Calculated properties

[transition-state theory on r2SCAN+rVV10] bare Ru(0001) slab, reaction [C7H5O2]* + Ru(EtCp)2 → EtCp* + [C7H5O2]Ru(EtCp)* (Ru(EtCp)2 = bis(ethylcyclopentadienyl)ruthenium) at a full inhibitor layer of benzoic acid (bound by PhCOOH → C7H5O2* + ½ H2; 1.9 per nm²), A = 1.57 nm², P = 10 Pa (remark: not checked against measurements; from a constrained structure, not a true saddle; its electronic state is in doubt; with estimated vibrations): log10(ν / s⁻¹) of the reaction out of the adsorbed state at 250 °C = 12.8, log10 of the rate constant from the adsorbed state in s⁻¹ at 250 °C = -28.7
[transition-state theory on r2SCAN+rVV10] bare W(110) slab, reaction Mo(cht)(CO)3 → Mo(cht)(CO)2* + CO* (Mo(cht)(CO)3 = tricarbonyl(cycloheptatriene)molybdenum) at a full inhibitor layer of butanethiol (bound by BuSH → C4H9S* + ½ H2; 6.1 per nm²), A = 1.48 nm², P = 10 Pa (remark: not checked against measurements; from a constrained structure, not a true saddle; its electronic state is in doubt; the inhibitors move aside, over an unknown barrier; with estimated vibrations): log10(ν / s⁻¹) of the reaction out of the adsorbed state at 250 °C = 9.7, log10 of the rate constant from the adsorbed state in s⁻¹ at 250 °C = -65.3
[transition-state theory on r2SCAN+rVV10] amorphous HfO2 surface with an OH density of 6.7 nm⁻², reaction O-[C4H12NSi]* + Hf(OiPr)4 → O-Hf(OiPr)3* + [C4H12NSi]OiPr (Hf(OiPr)4 = tetraisopropoxohafnium) at a full inhibitor layer of bis(dimethylamino)dimethylsilane (bound by SiMe2(NMe2)2 + H* → SiC4H12N* + C2H7N; 1.7 per nm²), less one molecule per cell,, A = 1.19 nm², P = 10 Pa (remark: not checked against measurements; crowded by its periodic images; one patch of a glass that a learned potential made; with estimated vibrations): log10(ν / s⁻¹) of the reaction out of the adsorbed state at 250 °C = 13.1, log10 of the rate constant from the adsorbed state in s⁻¹ at 250 °C = -1.9
[transition-state theory on r2SCAN+rVV10] bare TiN(100), reaction Mo(cht)(CO)3 → C10H7MoO3* + H* (by C-H scission, on the surface's metal atoms; Mo(cht)(CO)3 = tricarbonyl(cycloheptatriene)molybdenum) at a full inhibitor layer of acetylacetone (enol) (bound by Hacac → C5H7O2* + ½ H2; 3.4 per nm²), less one molecule per cell,, 1.78 nm² cell, gas at 10 Pa (remark: not checked against measurements; an unconfirmed saddle; with estimated vibrations): log10(ν / s⁻¹) of the reaction out of the adsorbed state at 250 °C = 13.1, log10 of the rate constant from the adsorbed state in s⁻¹ at 250 °C = -10.4